{"compound": "rhombohedral SrZnC2O6", "space_group": "R-3, No. 148", "method": "r²SCAN", "calculated bandgap energy [eV]": 4.7}
{"compound": "tetragonal Ti5WZn2", "space_group": "I4/mmm, No. 139", "method": "HSE06", "calculated bandgap energy [eV]": 0.0}
{"compound": "wurtzite ZnS", "system": "-2.4% strain applied along the [11-20] axis", "experimental value": "unstrained ZnS (2H, P63mc): band gap 3.91 eV (2 K, gap at Gamma)", "method": "DD-RSH-CAM", "calculated bandgap energy [eV]": 3.9}
{"compound": "monoclinic Rb2HfCl2I4", "space_group": "C2/m, No. 12", "system": "-1% strain applied along the [100] axis", "method": "LAK", "calculated bandgap energy [eV]": 2.8}
{"compound": "In6PSb5", "space_group": "C222", "method": "PBE0", "calculated bandgap energy [eV]": 0.9}
{"compound": "cubic Sr2AgZn", "space_group": "Fm-3m, No. 225", "method": "r2SCAN-L", "calculated bandgap energy [eV]": 0.0}
{"compound": "tetragonal Cs2NaLiS2", "space_group": "P-4m2, No. 115", "method": "rMGGAC", "calculated bandgap energy [eV]": 3.4}
{"compound": "tetragonal Y3Cu2Ag", "space_group": "P4/mmm, No. 123", "system": "same cell size and shape as Y3Au2Ag", "method": "r²SCAN", "calculated bandgap energy [eV]": 0.0}
{"compound": "tetragonal Cs2Ba2AsSb", "space_group": "P4mm, No. 99", "system": "at 1 GPa", "method": "r2SCAN+D4", "calculated bandgap energy [eV]": 1.4}
{"compound": "tetragonal Ge13C", "space_group": "I-4m2, No. 119", "method": "HISS", "remark": "doubtful", "calculated bandgap energy [eV]": 0.4}
{"compound": "tetragonal MgHgSe2", "space_group": "P-4m2, No. 115", "system": "+3.6% biaxial strain parallel to (001), zero out-of-plane strain", "method": "HSE06", "calculated bandgap energy [eV]": 1.3}
{"compound": "hexagonal La2AgCuSi2", "space_group": "P-6m2, No. 187", "method": "PBEsol", "calculated bandgap energy [eV]": 0.0}
{"compound": "trigonal Sr2H2O2ClBr", "space_group": "P3m1, No. 156", "method": "HSE06", "calculated bandgap energy [eV]": 5.7}
{"compound": "R-Nb2O5", "experimental value": "Nb2O5 (U3O8 type): band gap 3.3 eV", "method": "M06-HF", "calculated bandgap energy [eV]": 10.7}
{"compound": "rhombohedral In4GaSb3As2", "space_group": "R3m, No. 160", "method": "optB86b-vdW", "calculated bandgap energy [eV]": 0.0}
{"compound": "GaAl4N5", "space_group": "I-4", "system": "at 5 GPa", "method": "HSE06", "calculated bandgap energy [eV]": 4.6}
{"compound": "monoclinic Sn2Pb3Se6", "space_group": "C2, No. 5", "method": "HSE03", "calculated bandgap energy [eV]": 0.5}
{"compound": "cubic Mg2LuAg", "space_group": "F-43m, No. 216", "system": "same cell size and shape as Mg2LaAg", "method": "optB86b-vdW", "calculated bandgap energy [eV]": 0.0}
{"compound": "CaIn2PbBr6", "space_group": "R3", "system": "-1.5% uniaxial strain along [0001]", "method": "sX-LDA", "calculated bandgap energy [eV]": 3.3}
{"compound": "rhombohedral Mg3Zn2S3Se2", "space_group": "R3m, No. 160", "system": "at 2 GPa", "method": "PBEsol", "calculated bandgap energy [eV]": 2.1}
{"compound": "monoclinic Cs2RbIr3S6", "space_group": "Cm, No. 8", "method": "LDA", "calculated bandgap energy [eV]": 1.2}
{"compound": "monoclinic MnPdNi2", "space_group": "C2/m, No. 12", "method": "HSE06", "remark": "doubtful: it relaxed to a cell whose proportions differ from the given one's by over 8%", "calculated bandgap energy [eV]": 0.0}
{"compound": "CrB-type VB", "space_group": "Cmcm", "experimental value": "band gap 0 eV (metallic, no gap)", "method": "PBEsol", "calculated bandgap energy [eV]": 0.0}
{"compound": "rhombohedral SrTl2O2", "space_group": "R-3m, No. 166", "system": "same cell size and shape as CaTl2O2", "method": "HSE06+D3(BJ)", "calculated bandgap energy [eV]": 2.2}